Computed values

Task: estimate the DFT-PBEsol result for diffusion of the Al vacancy along the Σ5 (210)[001] symmetric tilt grain boundary in CsCl-type RuAl (remark: not checked against measurements).
Answer: E$_m$ along [001] 1.55 eV and E$_m$ along [1-20] 2.79 eV

Q: What does RPBE give for Mo at the Σ7 (0001) twist grain boundary in hcp Ru (0.75 solute atoms per nm²) (remark: the same calculation in r2SCAN missed its lab check)?
A: The min. E$_{seg}$, E(most stable segregation site) − E(most stable site in bulk Ru) is -0.12 eV.

Task: estimate the ωB97M-V//ωB97X-D3(BJ) result for the gas-phase dissociative ionization e⁻ + SiMeCl3 → SiMeCl2 + Cl⁺ + 2 e⁻ (remark: not checked against measurements).
Answer: thermochemical reaction threshold ΔE(0 K) 17.87 eV

Task: estimate the hybrid DFT (HSE06) result for Si substituting for Hf complexed with C substituting for O in HfZrO$_4$ [Pc, no. 7] (atomically ordered alloy, global-minimum geometry for each charge state q) (remark: it may have changed its form; not checked against measurements).
Answer: formation energy at +2% (001) biaxial strain relative to the unstrained crystal, charge state +2, Fermi level at the valence band maximum -84 meV

Q: What does r2SCAN+rVV10 give for a surface O atom (bonded to Si, and to Hf of the adsorbate; 0.9 Å below the adsorbate-free surface's top heavy atom; one of 3 alike) beside reacted Hf(NEtMe)4 (split into C6H16HfN2 (on O and Si) and 2 × C3H8N (on Si)) on dried amorphous SiO$_2$ surface with strained, exposed Si and a free OH density of 1.4 nm⁻² (areal coverage of 0.69 per square nanometer) (remark: one small patch, and a learned potential made the glass; the surface is metastable, as it has a lower form; other products may be lower)?
A: The O–Si bond length is 1.59 Å and the surface–adsorbate O–Hf bond length is 2.05 Å.

Task: estimate the DFT-PBEsol result for structurally amorphous Cu$_{65}$P$_{35}$ (quenched from the melt) (remark: a learned potential made the glass).
Answer: DOS(E$_F$) 0.32 states/(eV atom)

Task: estimate the r2SCAN+rVV10 result for titanium cluster (n = 4) on a bare TiN(100) substrate (most stable structure located, not reacted with the substrate) (remark: this method missed its lab check).
Answer: −E$_{form}$ per atom of the adsorbed cluster, relative to isolated adatoms (positive = stable) 1.24 eV, reaction energy for cluster(N) → cluster(N−1) + isolated adatom, all adsorbed 2.32 eV, E$_f$/atom, referenced to the bulk metal 0.93 eV, per-atom atomization energy of the supported cluster, to free atoms and the bare surface 3.95 eV and E$_{frag}$ (2 + 2 atoms, fragments adsorbed) 2.31 eV

Task: estimate the DFT (r2SCAN) result for a lattice vacancy complexed with a substitutional C dopant in Ge (spin state with total moment 2 μB for defect charge -2 and 1 μB for defect charge -3) (remark: the spin is unsure; depends on the cell's size; one charge would lose its carrier to a band; such barriers missed their lab check, and real ones can be far lower).
Answer: classical activation energy for electron capture at charge -2, from the CC diagram 0.06 eV, Marcus barrier for electron capture in charge state -2 0.06 eV and Marcus barrier for hole capture in charge state -3 1.20 eV

Task: estimate the LAK on r2SCAN geometries result for a Zn atom (bonded to 4 O; 2.59 Å from the defect) at interstitial H (charge +1; as a hydroxyl; nearest metals In at 2.5 Å, Zn at 2.6 Å, Zn at 2.8 Å, Ga at 2.9 Å and Zn at 3.2 Å) in low-density amorphous InGaZnO$_4$ (5.53 g/cm³) (remark: such values missed their lab check; a learned potential made the glass).
Answer: ⁶⁷Zn quadrupolar coupling constant C_Q 25.9 MHz

Q: What does r2SCAN+rVV10 give for polar orthorhombic (Pca21) HfO2 with Y on 6.25% of the cation sites, Ce on 3.12% of the cation sites and compensating vacancies on 1.56% of the O sites (stress-free, one quasi-random Hf29Y2CeO63 cell, uniform polarization reversal with the polar and spacer layers swapping roles) (remark: this method missed its lab check; another path to the same state is lower; real films switch at far lower fields)?
A: The intrinsic coercive field from max. dE/dP along the path, forward switching is 16.8 MV/cm and the intrinsic coercive field from the maximum slope of the switching path, backward is 13.2 MV/cm.

Task: estimate the LAK on r2SCAN geometries result for an H atom (neighbours Ga at 1.64 Å (which has 3 O), In at 1.99 Å (3 O); nearest O at 2.66 and 2.72 Å) at an O vacancy holding two H (charge 0; as two H on metals; the missing O was bonded to 2 In, 1 Ga and 1 Zn; nearest metals In at 1.6 Å, Ga at 1.8 Å, Zn at 2.7 Å, In at 3.3 Å and Ga at 3.8 Å) in a-InGaZnO (In:Ga:Zn = 1:3:2) (remark: such values missed their lab check, which had only other elements; a learned potential made the glass; the structure isn't a minimum in HSE06; includes a lasting rearrangement of the glass).
Answer: ²H QCC (C_Q) 0.074 MHz and EFG tensor asymmetry 0.17

Q: What does rev-vdW-DF2 give for an ordered monolayer of the carboxylic acid C12H24O2 (R-COOH → RCOO* + ½ H2, R = undecyl) on bare Mo(110) surface (surface density 3.58 molecules per nm², 1 in each cell) (remark: this kind of calculation missed its lab check; such changes were mostly too negative; a carboxylate has bent over, and binds through its carbon too)?
A: The WF shift vs. uncoated substrate is -0.89 eV.